| crystal | system | method | remark | result |
|---|---|---|---|---|
| gaseous Mo(CO)4(py)⁻ | anion of: tetracarbonyl(pyridine)molybdenum | ωB97M-V//ωB97X-D3(BJ) | - | ground-state 2S + 1 value 2 |
| gaseous Ru(CH3N(CH3)NH)Cl3 | - | ωB97M-V//ωB97X-D3(BJ) | a ground state's spin is unsure | 2S + 1 of the lowest-energy spin state 1 |
| gaseous Ta(CH3O)4(HCHO) | - | ωB97M-V//ωB97X-D3(BJ) | - | 2S + 1 of the lowest-energy spin state 2 |
| gaseous Ti(CH2)(CH3)Cp2 | - | ωB97M-V//ωB97X-D3(BJ) | - | 2S + 1 of the lowest-energy spin state 2 |